Simulation summary

We ran harmonic transition-state theory on r2SCAN+rVV10//rev-vdW-DF2 on the reaction AlF* → Al* + F* on Ir(111) (remark: the same calculation in rev-vdW-DF2 missed its lab check on barriers) and found that its log10 of the forward rate constant in s⁻¹ (200 °C) is -16.0, its log10 of the forward rate constant in s⁻¹ (300 °C) is -11.0, its log10 of the forward rate constant in s⁻¹ (400 °C) is -7.5, its log10 of the backward rate constant in s⁻¹ (300 °C, per site at unit coverages) is 10.4 and its log10 of the reaction probability per collision from the gas (300 °C) is 0.0.

We ran rev-vdW-DF2 on the Cu_n cluster (n = 3) on Si(100)-(2×1) precovered with one OH + H pair per dimer, all OH on a single side of the dimer row (non-reacted adsorption configuration) (remark: the same calculation in r2SCAN+rVV10 missed its lab check; an atom lies within the surface; rests on an intact structure that is metastable against reacting with the surface; the flat form isn't level) and found that its energy of the heaped or upright form less the flat-lying form is 0.04 eV.

When the aqueous reaction HF + SiF2(OH)(SiH3) → SiF3(OH) + SiH4 (undissociated molecules at 1 mol/L in pure water, no explicit solvent) is calculated with ωB97M-V/SMD//B3LYP-D4 (remark: checked against only a few measurements; the continuum hydrates HF too weakly), the Gibbs energy of reaction at 25 °C is -144.2 kJ/mol and the electronic energy of reaction is -139.3 kJ/mol.

When triethylaluminium adsorbed on bare Mo(110) (1.12 nm² cell) is calculated with RPBE//r2SCAN+rVV10 (remark: not checked against measurements), the molecular adsorption energy (negative if bound) is -0.45 eV.

When InSe monolayer, free-standing, with one top-side Se point vacancy and one Mo atom is calculated with RPBE on r2SCAN+rVV10 geometries (remark: the same calculation in r2SCAN+rVV10 missed its lab check; the highest hop lies on one face, not in the crossing), the energy relative to the free atom (at the transition state for passing through) is -0.89 eV and the energy relative to an adatom on the pristine sheet (at the transition state for passing through) is -0.27 eV.

We ran rev-vdW-DF2 with HSE06 band edges on zirconium at the cadmium position in wurtzite cadmium sulfide (atoms exchanged with reservoirs of the pure elements) (remark: not checked against measurements) and found that its formation energy with Fermi level in mid gap is -1.88 eV and its most stable charge with Fermi level in mid gap is 2 e.

When tricarbonyl(trimethylenemethane)ruthenium adsorbed on a full inhibitor layer of 3-hexyne (bound by hexyne + H* → C6H11*; 2.7 per nm²), less one molecule per cell, on amorphous MoO3 with 4.1 OH per nm² (a model of molybdenum's native oxide) (1.46 nm² cell, gas at 10 Pa) is calculated with transition-state theory on HSE06-D3(BJ)//r2SCAN+rVV10 (remark: not checked against measurements; one patch of a glass that a learned potential made; with estimated vibrations), the log10 of the equilibrium fractional coverage by the intact molecule, ignoring reactions (250 °C) is -6.6.

When an H atom (neighbours Zn at 1.67 Å (which has 4 O), Zn at 1.71 Å (4 O); nearest O at 2.35 and 2.45 Å) at interstitial H (charge 0; as H on metal; nearest metals Zn at 1.7 Å, Zn at 1.7 Å, Ga at 2.7 Å, Zn at 3.1 Å and In at 3.2 Å) in amorphous multicomponent oxide with In, Ga and Zn cations in a mole ratio of 1:1:2 is calculated with r2SCAN meta-GGA (remark: a learned potential made the glass; the structure isn't a minimum in HSE06; this form is never the stable one in HSE06), the net s spin on the atom (in its PAW sphere) is 0.143 electrons.

When gaseous As(vinyl)2⁻ (singlet, anion of: divinylarsenic) is calculated with ωB97X-D3(BJ), the zero-point energy is 2.251 eV.

We ran PBEsol at r2SCAN's lattice on a defect pair of carbon at the oxygen position and carbon at the oxygen position in m-zirconia (charge +4, at a 3-fold site of O, C1 symmetry, local vibrational mode: the 3rd highest of 3) (remark: its lab check passed, but had no case like this) and found that its harmonic wavenumber is 936 cm-1.

We ran DFT (PBEsol) on wurtzite-type AlN with scandium substituted on 45.8% of the cation sites (fully relaxed, single Al26Sc22N48 SQS) and found that its lattice constant a is 3.364 Å and its lattice constant c is 4.809 Å.

We ran scalar-relativistic CCSD(T) on the Sb + Ba system (two neutral atoms in free space) (lowest state found, impact parameter b = 0, vs. Ecm) (remark: not checked against measurements) and found that its distance of closest approach (at 1 eV) is 2.385 Å, its distance of closest approach (at 3 eV) is 2.228 Å, its distance of closest approach (at 10 eV) is 1.964 Å, its distance of closest approach (at 30 eV) is 1.663 Å, its distance of closest approach (at 100 eV) is 1.319 Å and its distance of closest approach (at 300 eV) is 1.024 Å.